Simulation summary

According to r2SCAN+rVV10 with HSE06 band edges, Nb on Cu's site in KCu2NbSe4 (Ama2) (site 4b at 0.25 0.39 0.25) has a zero-phonon transition energy for electron capture by the q = +1 defect of 1.26 eV, a relaxation energy E<sub>rel</sub> (electron capture, initial charge +1) of 0.15 eV, a photoluminescence peak energy for radiative recombination of a conduction-band electron with the defect in charge state +1 of 1.11 eV and a PL FWHM (300 K, electron capture, initial charge +1) of 0.20 eV.
At the r2SCAN with HSE06 band edges level, a V<sub>Mg</sub> center in Li<sub>4</sub>Ca<sub>2</sub>MgSi<sub>2</sub>N<sub>6</sub> (C2/m) (remark: further charges may be stable) shows a zero-phonon transition energy for electron capture by the q = -1 defect of 3.02 eV, a relaxation energy E<sub>rel</sub> (electron capture, initial charge -1) of 0.60 eV, a ⟨ħω⟩ (e⁻ capture, initial q = -1) of 71 meV, a S (Huang–Rhys, lower bound) for e⁻ capture at q = -1 of 8.4, a classical electron capture barrier for charge state -1 of 2.47 eV and a photoluminescence peak energy for radiative recombination of a conduction-band electron with the defect in charge state -1 of 2.43 eV.
According to r2SCAN with HSE06 band edges, Li on Sr's site in SrSiO3 (Pm-3m) (remark: further charges may be stable) has a zero-phonon transition energy for electron capture by the q = 0 defect of 4.08 eV, a relaxation energy E<sub>rel</sub> (electron capture, initial charge 0) of 1.03 eV, a ⟨ħω⟩ (e⁻ capture, initial q = 0) of 75 meV, a S (Huang–Rhys, lower bound) for e⁻ capture at q = 0 of 13.7, a classical electron capture barrier for charge state 0 of 2.25 eV and a photoluminescence peak energy for radiative recombination of a conduction-band electron with the defect in charge state 0 of 3.05 eV.
According to r2SCAN with HSE06 band edges, a N<sub>S</sub> center in antifluorite sodium sulfide (Fm-3m) has a ZPL position for hole capture by a center of charge -1 of 2.69 eV, a relaxation energy for hole capture in charge state -1 of 0.66 eV, a mean phonon energy ħω for hole capture at q = -1 of 29 meV, a lower bound on the electron–phonon coupling strength (Huang–Rhys S) for hole capture at defect charge -1 of 22.5, a classical hole capture barrier (q = -1) of 1.59 eV and a photoluminescence peak energy for radiative recombination of a valence-band hole with the defect in charge state -1 of 2.04 eV.
At the r2SCAN+rVV10 with HSE06 band edges level, an As<sub>In</sub> center in InAlAs<sub>2</sub> (indium aluminum arsenide) (R3m) shows a zero-phonon transition energy for electron capture by the q = +1 defect of 0.70 eV, a relaxation energy E<sub>rel</sub> (electron capture, initial charge +1) of 0.22 eV, a ⟨ħω⟩ (e⁻ capture, initial q = +1) of 26 meV, a S (Huang–Rhys, lower bound) for e⁻ capture at q = +1 of 8.5, a classical electron capture barrier for charge state +1 of 0.25 eV and a photoluminescence peak energy for radiative recombination of a conduction-band electron with the defect in charge state +1 of 0.47 eV.
At the r2SCAN with HSE06 band edges level, a F<sub>O</sub> center in LaRhO<sub>3</sub> (lanthanum rhodate) (Pnma) (site 8d at 0.2 0.55 0.7) (remark: further charges may be stable) shows a ZPL position for hole capture by a center of charge 0 of 1.58 eV, a relaxation energy for hole capture in charge state 0 of 0.32 eV, a mean phonon energy ħω for hole capture at q = 0 of 45 meV, a lower bound on the electron–phonon coupling strength (Huang–Rhys S) for hole capture at defect charge 0 of 7.2, a classical hole capture barrier (q = 0) of 1.21 eV and a photoluminescence peak energy for radiative recombination of a valence-band hole with the defect in charge state 0 of 1.25 eV.
According to r2SCAN with HSE06 band edges, a Cr<sub>Mo</sub> center in ErMoO<sub>4</sub>Cl (C2/m) (remark: further charges may be stable) has a ZPL position for hole capture by a center of charge -1 of 2.46 eV, a relaxation energy for hole capture in charge state -1 of 1.17 eV, a mean phonon energy ħω for hole capture at q = -1 of 72 meV, a lower bound on the electron–phonon coupling strength (Huang–Rhys S) for hole capture at defect charge -1 of 16.1, a classical hole capture barrier (q = -1) of 0.36 eV and a photoluminescence peak energy for radiative recombination of a valence-band hole with the defect in charge state -1 of 1.29 eV.
According to r2SCAN with HSE06 band edges, a V<sub>Fe</sub> center in marcasite-type iron diselenide (Pnnm) (remark: further charges may be stable) has a zero-phonon transition energy for electron capture by the q = 0 defect of 0.85 eV, a relaxation energy E<sub>rel</sub> (electron capture, initial charge 0) of 0.12 eV, a ⟨ħω⟩ (e⁻ capture, initial q = 0) of 32 meV, a S (Huang–Rhys, lower bound) for e⁻ capture at q = 0 of 3.7, a classical electron capture barrier for charge state 0 of 1.10 eV and a photoluminescence peak energy for radiative recombination of a conduction-band electron with the defect in charge state 0 of 0.73 eV.